r²SCAN+U+rVV10 gives Fr3NaMn2Cl8 (space group P-3m1) an absolute value of the nuclear quadrupole coupling constant of manganese of 26.8 MHz and a position of the highest-frequency peak in the manganese NQR spectrum of 8.05 MHz.

DFT-r2SCAN gives monoclinic Y8RuIn2 (space group C2/m, #12) an absolute value of the nuclear quadrupole coupling constant of indium of 92.2 MHz and a position of the highest-frequency peak in the indium NQR spectrum of 14.9 MHz.

DFT-r2SCAN gives Hf2Co2Sn (space group P4/mbm) an absolute value of the nuclear quadrupole coupling constant of cobalt of 44.1 MHz, a position of the highest-frequency peak in the cobalt NQR spectrum of 8.80 MHz, an EFG Vzz (Sn) of 10.8 ×10²¹ V/m² and an EFG asymmetry (Sn) of 0.00.

DFT-r2SCAN gives Cu2Au5Zn (space group I4/mmm) an absolute value of the nuclear quadrupole coupling constant of zinc of 2.20 MHz and a position of the highest-frequency peak in the zinc NQR spectrum of 0.661 MHz.

DFT-r2SCAN gives tetragonal BaCu4SbAs2 (space group P4/mmm, #123) an absolute value of the nuclear quadrupole coupling constant of copper of 17.8 MHz, a position of the highest-frequency peak in the copper NQR spectrum of 8.98 MHz, an EFG Vzz (As) of 5.62 ×10²¹ V/m², an EFG asymmetry (As) of 0.00, an absolute value of the nuclear quadrupole coupling constant of arsenic of 42.3 MHz and a position of the highest-frequency peak in the arsenic NQR spectrum of 21.1 MHz.

DFT-r2SCAN predicts that rhombohedral SrMg2Au2Zn2 (space group R-3m, #166) has an absolute value of the nuclear quadrupole coupling constant of magnesium of 1.59 MHz, a position of the highest-frequency peak in the magnesium NQR spectrum of 0.477 MHz, an EFG Vzz (Zn) of 9.81 ×10²¹ V/m², an EFG asymmetry (Zn) of 0.00, an absolute value of the nuclear quadrupole coupling constant of zinc of 28.9 MHz and a position of the highest-frequency peak in the zinc NQR spectrum of 8.68 MHz.

DFT-r2SCAN gives Hf2ZrB6 (space group P6/mmm) an absolute value of the nuclear quadrupole coupling constant of zirconium of 17.8 MHz and a position of the highest-frequency peak in the zirconium NQR spectrum of 5.33 MHz.

r²SCAN+rVV10 predicts that monoclinic TlAg2CaCl8 (space group P2/m, #10) has an absolute value of the nuclear quadrupole coupling constant of calcium of 0.689 MHz and a position of the highest-frequency peak in the calcium NQR spectrum of 0.133 MHz.

r²SCAN+rVV10 predicts that orthorhombic Rb2NbNiS4 (space group Fddd, #70) has an absolute value of the nuclear quadrupole coupling constant of nickel of 71.1 MHz, a position of the highest-frequency peak in the nickel NQR spectrum of 35.8 MHz, an EFG Vzz (Nb) of -8.26 ×10²¹ V/m², an EFG asymmetry (Nb) of 0.31, an absolute value of the nuclear quadrupole coupling constant of niobium of 63.9 MHz and a position of the highest-frequency peak in the niobium NQR spectrum of 10.6 MHz.

DFT-r2SCAN gives tetragonal BaSc2Sn2O (space group P4/mmm, #123) an absolute value of the nuclear quadrupole coupling constant of scandium of 6.39 MHz, a position of the highest-frequency peak in the scandium NQR spectrum of 1.24 MHz, an EFG Vzz (Sn) of 21.4 ×10²¹ V/m², an EFG asymmetry (Sn) of 0.00, an EFG Vzz (O) of -1.69 ×10²¹ V/m² and an EFG asymmetry (O) of 0.00.

DFT-r2SCAN gives tetragonal TiRhPdGa (space group I-4m2, #119) an absolute value of the nuclear quadrupole coupling constant of gallium of 2.58 MHz and a position of the highest-frequency peak in the gallium NQR spectrum of 1.29 MHz.

r²SCAN+rVV10 gives orthorhombic ordered CsBa0.5Ca0.5Br3 (space group Pmmn, #59) an absolute value of the nuclear quadrupole coupling constant of barium of 19.4 MHz, a position of the highest-frequency peak in the barium NQR spectrum of 10.5 MHz, an EFG Vzz (Ca) of -0.037 ×10²¹ V/m², an EFG asymmetry (Ca) of 0.66, an absolute value of the nuclear quadrupole coupling constant of calcium of 0.036 MHz and a position of the highest-frequency peak in the calcium NQR spectrum of 0.007 MHz.

DFT-r2SCAN predicts that Mn2Pd4GaSn (space group R-3m) has an absolute value of the nuclear quadrupole coupling constant of gallium of 3.37 MHz, a position of the highest-frequency peak in the gallium NQR spectrum of 1.69 MHz, an EFG Vzz (Sn) of -0.94 ×10²¹ V/m² and an EFG asymmetry (Sn) of 0.00.

DFT-r2SCAN gives orthorhombic SrAg2GaAl (space group Imm2, #44) an absolute value of the nuclear quadrupole coupling constant of gallium of 13.5 MHz, a position of the highest-frequency peak in the gallium NQR spectrum of 6.80 MHz, an EFG Vzz (Al) of 0.95 ×10²¹ V/m², an EFG asymmetry (Al) of 0.42, an absolute value of the nuclear quadrupole coupling constant of aluminum of 3.38 MHz and a position of the highest-frequency peak in the aluminum NQR spectrum of 0.983 MHz.

r²SCAN+rVV10 predicts that monoclinic LaPuNIBr2 (space group C2/m, #12) has an absolute value of the nuclear quadrupole coupling constant of nitrogen of 1.02 MHz, a position of the highest-frequency peak in the nitrogen NQR spectrum of 0.980 MHz, an EFG Vzz (I) of 6.30 ×10²¹ V/m², an EFG asymmetry (I) of 0.14, an absolute value of the nuclear quadrupole coupling constant of iodine of 105 MHz and a position of the highest-frequency peak in the iodine NQR spectrum of 31.3 MHz.

DFT-r2SCAN predicts that tetragonal Sr2IrPtN (space group P4/mmm, #123) has an absolute value of the nuclear quadrupole coupling constant of nitrogen of 2.37 MHz and a position of the highest-frequency peak in the nitrogen NQR spectrum of 1.77 MHz.

DFT-r2SCAN gives Sr2ScO4 (space group I4/mmm) an absolute value of the nuclear quadrupole coupling constant of scandium of 11.3 MHz and a position of the highest-frequency peak in the scandium NQR spectrum of 2.41 MHz.

r²SCAN+U+rVV10 predicts that triclinic C20H28CoNa2O26 (space group P-1, #2) has an absolute value of the nuclear quadrupole coupling constant of cobalt of 101 MHz and a position of the highest-frequency peak in the cobalt NQR spectrum of 21.4 MHz.

DFT-r2SCAN gives La2Be2O5 (space group C2/c) an absolute value of the nuclear quadrupole coupling constant of beryllium of 0.384 MHz and a position of the highest-frequency peak in the beryllium NQR spectrum of 0.196 MHz.

DFT-r2SCAN predicts that tetragonal Pd4Ag3Sb (space group I4/mmm, #139) has an absolute value of the nuclear quadrupole coupling constant of antimony of 63.9 MHz and a position of the highest-frequency peak in the antimony NQR spectrum of 19.2 MHz.

DFT-r2SCAN predicts that tetragonal HfTiAs (space group P4/nmm, #129) has an absolute value of the nuclear quadrupole coupling constant of titanium of 7.59 MHz, a position of the highest-frequency peak in the titanium NQR spectrum of 1.63 MHz, an EFG Vzz (As) of 1.37 ×10²¹ V/m², an EFG asymmetry (As) of 0.00, an absolute value of the nuclear quadrupole coupling constant of arsenic of 10.3 MHz and a position of the highest-frequency peak in the arsenic NQR spectrum of 5.14 MHz.

r²SCAN+U+rVV10 gives tetragonal CuRuO4 (space group I41/a, #88) an absolute value of the nuclear quadrupole coupling constant of ruthenium of 51.4 MHz, a position of the highest-frequency peak in the ruthenium NQR spectrum of 15.4 MHz, an EFG Vzz (O) of 7.86 ×10²¹ V/m², an EFG asymmetry (O) of 0.22, an absolute value of the nuclear quadrupole coupling constant of oxygen of 4.87 MHz and a position of the highest-frequency peak in the oxygen NQR spectrum of 1.45 MHz.

DFT-r2SCAN gives tetragonal BaTiRuP2 (space group I-4m2, #119) an absolute value of the nuclear quadrupole coupling constant of titanium of 27.2 MHz, a position of the highest-frequency peak in the titanium NQR spectrum of 5.82 MHz, an EFG Vzz (Ru) of 1.60 ×10²¹ V/m², an EFG asymmetry (Ru) of 0.00, an absolute value of the nuclear quadrupole coupling constant of ruthenium of 17.8 MHz and a position of the highest-frequency peak in the ruthenium NQR spectrum of 5.34 MHz.

DFT-r2SCAN gives orthorhombic Na2ZrGeS5 (space group Cmc21, #36) an absolute value of the nuclear quadrupole coupling constant of germanium of 49.9 MHz and a position of the highest-frequency peak in the germanium NQR spectrum of 8.27 MHz.

DFT-r2SCAN gives monoclinic Cr2PdAu6 (space group C2/m, #12) an absolute value of the nuclear quadrupole coupling constant of palladium of 48.9 MHz and a position of the highest-frequency peak in the palladium NQR spectrum of 13.6 MHz.

DFT-r2SCAN predicts that ScTiRuRh (space group P4mm) has an absolute value of the nuclear quadrupole coupling constant of titanium of 1.23 MHz, a position of the highest-frequency peak in the titanium NQR spectrum of 0.263 MHz, an EFG Vzz (Ru) of 3.07 ×10²¹ V/m², an EFG asymmetry (Ru) of 0.00, an absolute value of the nuclear quadrupole coupling constant of ruthenium of 34.1 MHz and a position of the highest-frequency peak in the ruthenium NQR spectrum of 10.2 MHz.

r²SCAN+rVV10 gives K2NpBr6 (space group P-31m) an absolute value of the nuclear quadrupole coupling constant of bromine of 80.3 MHz and a position of the highest-frequency peak in the bromine NQR spectrum of 40.2 MHz.

DFT-r2SCAN predicts that tetragonal SrCoRuAs2 (space group I-4m2, #119) has an absolute value of the nuclear quadrupole coupling constant of cobalt of 11.2 MHz, a position of the highest-frequency peak in the cobalt NQR spectrum of 2.39 MHz, an EFG Vzz (Ru) of 1.52 ×10²¹ V/m², an EFG asymmetry (Ru) of 0.00, an absolute value of the nuclear quadrupole coupling constant of ruthenium of 17.0 MHz and a position of the highest-frequency peak in the ruthenium NQR spectrum of 5.09 MHz.

r²SCAN+rVV10 gives Cs2TiSb2 (space group Ibam) an absolute value of the nuclear quadrupole coupling constant of titanium of 19.3 MHz, a position of the highest-frequency peak in the titanium NQR spectrum of 4.11 MHz, an EFG Vzz (Sb) of 14.2 ×10²¹ V/m², an EFG asymmetry (Sb) of 0.31, an absolute value of the nuclear quadrupole coupling constant of antimony of 187 MHz and a position of the highest-frequency peak in the antimony NQR spectrum of 55.0 MHz.

r²SCAN+rVV10 gives monoclinic C13H14Cl2CoN2 (space group P21/m, #11) an absolute value of the nuclear quadrupole coupling constant of cobalt of 63.9 MHz and a position of the highest-frequency peak in the cobalt NQR spectrum of 13.0 MHz.

DFT-r2SCAN gives Cu2TaGe (space group P4/mmm) an absolute value of the nuclear quadrupole coupling constant of tantalum of 884 MHz, a position of the highest-frequency peak in the tantalum NQR spectrum of 189 MHz, an EFG Vzz (Ge) of 15.4 ×10²¹ V/m², an EFG asymmetry (Ge) of 0.00, an absolute value of the nuclear quadrupole coupling constant of germanium of 73.2 MHz and a position of the highest-frequency peak in the germanium NQR spectrum of 12.2 MHz.

DFT-r2SCAN gives cubic Cr6RuSi (space group Pm-3, #200) an absolute value of the nuclear quadrupole coupling constant of ruthenium of 61.6 MHz, a position of the highest-frequency peak in the ruthenium NQR spectrum of 18.5 MHz, an EFG Vzz (Si) of 0.60 ×10²¹ V/m² and an EFG asymmetry (Si) of 0.00.